r2SCAN+rVV10 run on Sr2MgP2 (Cmc21), (021) surface (remark: may be polar) finished: E_surf = 1.0 J m⁻²
r²SCAN run on (013) TaCoSi surface (Pnma), without spin polarization finished: E_surf = 2.9 J m⁻²
r²SCAN run on (110) Ga₄GeS₄ surface (Pa3̄) finished: E_surf = 0.8 J m⁻²
r²SCAN run on Hf5CuSn3 (P63/mcm), (10-10) surface finished: E_surf = 1.5 J m⁻²
r²SCAN run on (101̄0) MgZn2-type ScTc₂ surface finished: E_surf = 2.3 J m⁻²
r2SCAN+rVV10 run on (100) AcAgBi₂ surface (P4/nmm) finished: E_surf = 0.9 J m⁻²
r²SCAN run on CuGe2P3 (Cc), (13-3) surface finished: E_surf = 0.9 J m⁻²
r²SCAN run on Ho3Fe2Ge4 (C2/m), (001) surface finished: E_surf = 1.2 J m⁻²